compound; theory; work of interfacial separation [J m⁻²]; minimum distance across the interface d_min [Å]; Φ(Nb2C) − Φ(SmRh) [eV]
Pnma Nb2C(100) on Pm-3m SmRh(100); r2SCAN+rVV10; 4.79; 2.09; -0.62